First-principles data

According to HSE06 hybrid DFT, Zn4C4PN7 (P1, No. 1) has a mixing enthalpy with respect to I-42d ZnCN2 and I-42d ZnCP2 of 20.52 meV per atom.